diamond cubic Si (Fd-3m), interstitial Ti, charge 0, spin 1, about C3v symmetry, nucleus: Si with 4 Si at 2.35 to 2.42 Å and 1 Ti at 2.75 Å, 2.75 Å from the atom with the most spin, mean of 3 alike
functional: r²SCAN on HSE06 geometries
remark: the ground state is unsure; the isotropic part lacks core polarization
isotropic HFCC of ²⁹Si: -3.38 MHz
b(²⁹Si) (A∥ = a + 2b): -5.40 MHz

4H-SiC (P63mc, no. 186), defect pair of a germanium atom occupying a silicon lattice site and a vanadium atom occupying a silicon lattice site, 4H polytype, charge 0, spin 1/2, on the hexagonal site of Si and the quasi-cubic site of Si, about Cs symmetry, nucleus: Si with 4 C at 1.86 to 1.89 Å, 3.09 Å from the atom with the most spin, mean of 2 alike
functional: HSE06 hybrid DFT
remark: the isotropic part lacks core polarization
isotropic HFCC of ²⁹Si: -23.5 MHz
b(²⁹Si) (A∥ = a + 2b): -1.43 MHz